Computed values

B(OMe)3 adsorbed on α-cristobalite SiO2(101) with 4.9 single silanols per nm², molecular adsorbate, areal density 0.61 nm⁻²
functional: r2SCAN+rVV10
shortest O-H···O hydrogen bond length, from surface H to acceptor O: 1.85 Å
largest change in C–O bond distance upon adsorption: 0.018 Å